Computed values

Mg+Zr co-substituted rocksalt AlN (cation-site fractions: 16.7% Mg, 16.7% Zr), cell and ions relaxed to zero stress, single Al32Mg8Zr8N48 SQS cell by LDA (remark: not checked against measurements) => unit-cell parameter a 4.177 angstrom
hexagonal BiIn2 (space group #194) by r2SCAN (remark: without dispersion, so weakly bound layers or chains may lie too far apart) => a-axis lattice constant 5.515 angstrom, unit-cell edge length c 6.597 angstrom; vs measured: a = 5.496, c = 6.579 Å (C7)
rutile TiO2 with 1 Bi for Ti and 1 Ta for Ti in 8 formula units, lowest arrangement found, stress-free, space group Cm, the ideal rutile cell's axes a ≤ b by r2SCAN+rVV10 (remark: not checked against measurements) => cell parameter a 4.726 angstrom, b-axis length 4.726 angstrom, cell parameter along the c axis 3.056 angstrom, cell volume divided by the number of formula units 34.10 Å^3, greatest deviation of any interaxial angle from 90° 2.8 °
(Mg, Si) co-doped layered hexagonal GaN with 8.33% Mg and 8.33% Si on the cation sites, layers held flat, cell and ions relaxed to zero stress, single Ga40Mg4Si4N48 SQS cell by PBEsol (remark: not checked against measurements) => unit-cell parameter a 3.317 angstrom, unit-cell edge c 4.602 angstrom
TiO2 in the anatase structure with Ti-site substitution of 1 Hf per 8 f.u., P-42m phase under 0% (101) epitaxial strain, crystallographic axes of ideal anatase by LDA (remark: not checked against measurements) => cell parameter a 3.767 angstrom, b-axis length 3.767 angstrom, cell parameter along the c axis 9.617 angstrom, cell volume divided by the number of formula units 34.12 Å^3
wz-AlN with a cation-site Er concentration of 8.33%, cell and ions relaxed to zero stress, single Al44Er4N48 SQS cell by HSE06 (remark: not checked against measurements) => unit-cell parameter a 3.165 angstrom, unit-cell edge c 5.014 angstrom
lutetium-doped Al0.67Sc0.33N, rocksalt phase, doping level 12.5% of cation sites, cell and ions relaxed to zero stress, single Al26Sc16Lu6N48 SQS cell by LDA (remark: not checked against measurements) => unit-cell parameter a 4.272 angstrom
layered hexagonal (held flat) Al0.75Sc0.25N with Ge on 12.5% of the cation sites and compensating vacancies on 4.17% of the cation sites, stress-free, one quasi-random Al28Sc12Ge6N48 cell by r2SCAN+rVV10 (remark: not checked against measurements) => unit-cell parameter a 3.400 angstrom, unit-cell edge c 4.297 angstrom
polar orthorhombic (space group No. 29) Hf0.5Zr0.5O2 co-substituted with Al (3.12% of cation sites) and Ga (3.12% of cation sites) plus compensating O-site vacancies (1.56% of O sites), cell and ions relaxed to zero stress, single Hf15Zr15AlGaO63 SQS cell by r2SCAN+rVV10 (remark: not checked against measurements) => unit-cell parameter a 5.242 angstrom, b-axis lattice constant 5.023 angstrom, unit-cell edge c 5.056 angstrom
polar Pca2₁ phase of HfO2 with 6.25 cat.% Sc and compensating vacancies on 1.56% of O sites, (001) film, equibiaxial strain +1%, one SQS realization, cell contents Hf30Sc2O63 by r2SCAN (remark: not checked against measurements) => unit-cell parameter a 5.292 angstrom, b-axis lattice constant 5.080 angstrom, unit-cell edge c 5.042 angstrom
planar-constrained hexagonal h-Al0.67Sc0.33N with 16.7% of the cations replaced by Y, cell and ions relaxed to zero stress, single Al24Sc16Y8N48 SQS cell by LDA (remark: not checked against measurements) => unit-cell parameter a 3.511 angstrom, unit-cell edge c 4.417 angstrom
perovskite-phase SrTiO3 with Si occupying 1 of the Ti sites in 8 formula units, SG R-3, σij = 0, pseudocubic a ≤ b ≤ c by r2SCAN+rVV10 (remark: not checked against measurements) => cell parameter a 3.867 angstrom, b-axis length 3.867 angstrom, cell parameter along the c axis 3.867 angstrom, cell volume divided by the number of formula units 57.81 Å^3, mean interoctahedral B–X–B bond angle 175.6 °